ZrC (zirconium carbide) (Fm$\bar{3}$m, No. 225), Ag diffusing by the vacancy mechanism, at a Zr lattice site with a paired Zr vacancy, rich limits bounded by the pure elements or by spontaneously forming vacancies, no competing compounds included by RPBE on r²SCAN geometries (remark: the same calculation in r2SCAN missed its lab check; a lower resting form isn't counted; an upper bound; a lower path may be missing; diffusion in real samples may be far faster) => activation energy of diffusion with equilibrium vacancies, Zr-rich 7.54 eV, activation energy of diffusion with equilibrium vacancies, C-rich 6.66 eV